First-principles data

When Fe₆Co₄PdNi (P4mm, No. 99) is calculated with HSE06 (remark: doubtful: the cell isn't fully relaxed), the ΔE_f is -0.36 eV/atom.
We ran r2SCAN on Li substituting for Zn in MgZnSn (Cmc21) (1 in 8) and found that its a-axis length is 4.473 angstrom, its b is 7.731 angstrom, its c lattice constant is 7.306 angstrom, its average nearest-neighbor distance at the 7-coordinate dopant site is 2.788 angstrom and its ΔV_atom/V_atom is -0.354 %.
We ran OFR2 on ZrV₇C₄S₄ (C2/m, No. 12) (near configuration) (remark: doubtful: it includes the strain energy of another functional's geometry) and found that its pair association energy (negative favors association) is -0.152 eV.
We ran r2SCAN+D3(BJ) on Se substituting for Cu in delafossite ScCuO2 (R-3m) (1 in 7) and found that its cell spin magnetic moment is 1 Bohr magnetons and its largest local magnetic moment (spin contribution) is 0.178 Bohr magnetons.
When InAl₄P₂As₃ (Cm, No. 8) is calculated with r2SCAN+rVV10, the theoretical widest DOS gap near the Fermi level E_F is 1.765 eV and the theoretical energy gap between occupied and unoccupied states is 1.765 eV.
We ran r2SCAN on a sheet of NbMo3S4Se4 (Cm) (1 layer) and found that its work function is 5.75 eV.
We ran HSE12s on the (010) surface of AuAsTe₄ (C2/m, No. 12) (6.3 Å slab) and found that its theoretical energy gap is 0.21 eV.
We ran MEAM (force field) on the (100) surface of PdCu₅ (Cmmm, No. 65) (5.5 Å slab) and found that its E_surf is 1.46 J m-2.